Simulation summary

Task: estimate the AM05 result for a V_Au⁰ center in AuCuSnBi (P3m1) (36-atom supercell, elemental reference states) (remark: doubtful: it includes the strain energy of another functional's geometry).
Answer: formation energy E_f 1.0 eV